Simulation summary

1. GaAl4As2Sb3 (space group Cm): WC calculated band gap 0.2 eV